DFT results

| Formula | Symmetry | System | Theory | sub-direct-gap refractive index n(1064 nm) | Birefringence at 1064 nm (if below the direct band gap) |
|---|---|---|---|---|---|
| HgZnSi₂As₄ | No. 7 | gap: own, wavelength: 1064, thickness: 500 | r2SCAN with independent particles and HSEsol's gap, at 1064 nm | 3.54 | 0.059 |